Relaxed structures from a DFT study of HfCp(NMe2)3 adsorbed on α-cristobalite SiO2(101) with 2.4 OSiMe3 and 2.4 OH per nm²

They can include metastable forms and reference structures, such as a clean host or a free molecule. Learned potentials proposed many of the starting structures, and made any amorphous part.

A slab (C23H71HfN3O64Si36), relaxed in r2SCAN+rVV10 with the first 40 atoms held:
198
Lattice="12.8567 0 0 -2.0524 12.6918 0 0 0 36" pbc="T T F"
H 7.08 2.814 5
H 3.353 5.987 5
H -0.375 9.16 5
H 8.755 12.333 5
H 1.73 0.184 5.474
H 10.859 3.357 5.474
H 7.132 6.53 5.474
H 3.405 9.703 5.474
O 5.86 1.102 6.332
O 2.133 4.275 6.332
O 11.262 7.448 6.332
O 7.535 10.621 6.332
Si 6.589 2.542 6.355
Si 2.862 5.715 6.355
Si -0.866 8.888 6.355
Si 8.264 12.061 6.355
Si 2.254 0.294 6.843
O 9.267 0.518 6.773
Si 11.383 3.467 6.843
O 5.539 3.691 6.773
Si 7.656 6.64 6.843
O 1.812 6.864 6.773
Si 3.929 9.813 6.843
O 10.941 10.037 6.773
O 0 2.816 6.898
O 9.129 5.989 6.898
O 5.402 9.162 6.898
O 1.675 12.335 6.898
Si 5.232 0.017 7.345
O 2.383 1.84 7.29
Si 1.505 3.19 7.345
O 11.512 5.013 7.29
Si 10.634 6.363 7.345
O 7.785 8.186 7.29
Si 6.907 9.536 7.345
O 4.058 11.358 7.29
O 7.806 2.577 7.414
O 4.078 5.75 7.414
O 0.351 8.923 7.414
O 9.48 12.096 7.414
Si 9.104 1.722 7.835
Si 5.377 4.892 7.845
Si 1.648 8.068 7.84
O 10.41 2.671 7.866
O 6.682 5.845 7.865
O 2.957 9.015 7.865
Si 10.778 11.234 7.856
O -0.774 12.19 7.865
O 5.268 0.643 8.833
O 10.675 7.002 8.829
O 6.932 10.152 8.846
O 1.524 3.795 8.851
O 8.889 1.117 9.31
O 5.185 4.296 9.331
O 1.431 7.48 9.324
O 10.595 10.64 9.348
O 9.642 5.049 10.214
O 2.136 11.39 10.221
Si 4.843 0.174 10.317
O 0.507 1.874 10.315
Si 10.265 6.54 10.319
O 5.897 8.204 10.251
Si 6.518 9.695 10.339
Si 1.138 3.361 10.361
O 11.11 0.572 10.653
O 7.392 3.776 10.718
O 3.642 6.927 10.658
Si 9.609 1.147 10.75
Si 5.874 4.314 10.792
Si 2.146 7.516 10.769
O -0.099 10.094 10.793
Si -1.611 10.659 10.833
O 3.731 1.181 10.912
O 9.149 7.539 10.919
O 0.04 4.369 10.989
O 5.405 10.692 10.958
O 6.133 0.224 11.28
Si 12.561 0.873 11.305
O 9.688 2.654 11.337
O 2.439 3.421 11.316
Si 8.892 4.057 11.253
O 11.557 6.595 11.28
Si 5.11 7.217 11.266
O 7.791 9.745 11.324
Si 1.407 10.414 11.294
O 5.908 5.818 11.4
O 2.224 9.02 11.367
O -1.549 12.168 11.422
O 8.743 0.212 11.729
O 5.025 3.346 11.758
O 1.296 6.587 11.767
O 10.361 9.726 11.809
Si 5.323 12.05 11.84
Si 3.653 2.495 11.851
Si -0.068 5.728 11.865
Si 9.009 8.84 11.879
O 12.457 1.475 12.809
O 8.936 4.669 12.753
O 5.052 7.842 12.763
O 1.47 11.053 12.784
H 12.077 2.351 12.924
H 8.455 5.484 12.924
H 4.672 8.72 12.871
H 1.071 11.916 12.934
O 3.41 2.018 13.368
O -0.3 5.383 13.416
O 8.721 8.35 13.375
O 5.117 11.703 13.394
H 7.664 2.113 13.524
H -0.073 8.479 13.582
H 5.95 1.811 13.811
H 3.735 5.08 13.856
H 11.086 8.111 13.897
H 6.724 6.068 14.109
C 6.942 1.735 14.254
C -0.768 8.063 14.32
H 6.436 9.941 14.323
H 9.817 0.29 14.39
H 0.912 3.605 14.382
H 5.189 4.232 14.384
H -0.874 10.957 14.516
C 4.149 4.442 14.642
H 2.172 6.899 14.648
H -0.51 12.676 14.66
Si 5.34 12.682 14.73
Si 3.23 2.829 14.819
Si -0.23 6.344 14.781
Si 7.997 8.069 14.839
C 7.404 6.307 14.931
H 8.2 5.561 14.974
H 0.948 2.014 15.149
H 6.987 2.405 15.117
C 1.411 3.002 15.141
H 5.614 8.618 15.143
C 6.539 9.195 15.11
C 9.181 0.015 15.236
H -0.743 8.727 15.188
C -0.465 11.716 15.2
C 1.509 6.497 15.419
H 0.586 11.482 15.369
H 9.832 11.484 15.401
H 4.144 5.02 15.568
H 10.506 5.401 15.642
H 7.484 11.754 15.625
H 12.26 0.476 15.732
H 3.219 11.896 15.725
H 1.927 5.556 15.767
H 6.818 6.202 15.849
H 9.333 0.769 16.014
H 5.006 1.549 15.987
C 11.53 5.479 16.013
H 1.23 3.459 16.117
H 10.077 7.668 16.143
H 9.654 9.382 16.143
H 6.643 9.721 16.061
C 4.26 11.941 16.052
C 3.982 1.846 16.2
H 11.898 4.462 16.169
C 9.246 8.37 16.181
C 10.277 12.153 16.155
H 1.519 7.196 16.26
H 4.586 10.922 16.269
H 1.449 9.772 16.409
N -1.21 11.775 16.444
H 3.401 0.957 16.456
H 11.509 5.977 16.985
H 4.299 12.517 16.98
H 4.008 2.481 17.091
H 8.746 8.245 17.146
H 9.659 12.117 17.054
H -0.547 8.378 17.542
C 1.203 9.761 17.46
H 0.57 1.357 18.121
C 0.153 9.018 18.059
H 1.992 2.407 18.153
H 2.698 11.15 18.335
Hf -0.515 11.423 18.355
H 10.121 9.546 18.462
C 1.865 10.477 18.478
C 1.435 1.651 18.724
H 8.729 10.524 18.925
N 2.268 0.505 19.051
C 9.737 10.211 19.24
H 4.004 1.678 19.309
N 10.615 11.343 19.433
C 0.179 9.268 19.451
H 1.056 2.142 19.633
C 1.23 10.178 19.709
C 3.403 0.923 19.838
H 4.054 0.082 20.071
H -0.5 8.859 20.183
H 9.622 9.618 20.162
H 9.169 12.599 20.323
C 10.165 12.175 20.525
H 0.054 0.307 20.692
H 1.492 10.578 20.677
H 3.086 1.378 20.789
H 10.085 11.603 21.462
